Simulation summary

PET-OMat-S (machine-learned potential) predicts that a neutral Nb-on-Ta antisite in Ta2NbC3 (space group I4/mmm) (30-atom cell, from the pure elements) has an E_f of 0.21 eV.
rSCAN predicts that a neutral Si vacancy (V_Si) in O4SiSn (space group #65) (in-plane biaxial strain of +0.8%, (001)-oriented ({001} in the tetragonal setting), supercell size 24 atoms, elemental reference states) (remark: doubtful: it includes the strain energy of another functional's geometry) has an E_f of 14.15 eV.
rVV10 gives a neutral S vacancy (V_S) (next to 1 Ge and 2 Sn) in GeSSeSn (space group #6) (32 atoms per supercell, pure elements as reference) an E_f of 2.38 eV.
PBE+D3(BJ) gives a neutral Ti vacancy in HfTiS2Se2 (space group P2/m) (24-atom cell, from the pure elements) an E_f of 6.58 eV.